{"formula": "CaRhCuZn3", "sg": "P-6m2", "xc": "DFT (r2SCAN)", "phonon-limited resistivity at 300 K [μΩ cm]": 14.7}